(0001)-oriented Mg₃Ga surface [R3̄m, #166], 9.9 Å slab | MS-B86bl (remark: doubtful: it includes the strain energy of another functional's geometry) | γ_surf: 0.58 J/m²
CuFeBr₂I₂ [P1, #1], substitutional Te impurity at the I site (site 1 of 2), substitution level 1/8 | PBEsol | total spin magnetic moment of the cell: 1 μ_B | max. atomic spin moment m_s: 3.464 μ_B
PtAu₄Ag [Cmc2₁, #36] | rev-vdW-DF2 | density of states within about 0.4 eV of the Fermi energy: 0.363 states/eV per atom
PbCdOCl₂ [P2₁/c, #14] | r2SCAN+rVV10 | electron band mass: 0.70 m0
Pt₅Zn₃ [Cmmm, #65], substitutional Hg impurity at the Zn site (next to 8 Pt and 4 Zn), dopant: Hg, 8.33% | HSE06 | density of states within about 0.4 eV of the Fermi energy: 0.399 states/eV per atom
ordered In₀.₇₅Al₀.₂₅N [Pmm2, #25] | HSE06 | computed largest eigenvalue gap in the neighborhood of the Fermi level: 1.305 eV | computed energy gap between occupied and unoccupied states: 1.305 eV
(110)-oriented TiNbVIr surface [F4̄3m, #216], 10.9 Å slab | SOGGA (remark: doubtful: it includes the strain energy of another functional's geometry) | γ_surf: 2.86 J/m²
(101̄0)-oriented MgScNi surface [P6̄2m, #189], 18.2 Å slab | LDA (remark: doubtful: it includes the strain energy of another functional's geometry) | γ_surf: 1.30 J/m²